DFT results

Task: estimate the r²SCAN result for SnTi2C MAX phase.
Answer: D_calc 6.31 g/cm3, energy relative to competing phases -40 meV/atom, E_coh per atom 5.84 eV atom⁻¹ and electronic density of states at the Fermi level N(EF) 0.43 per eV per atom
In experiments on it, the density is 6.36 g/cm³ (211 MAX phase, theoretical density from lattice parameters).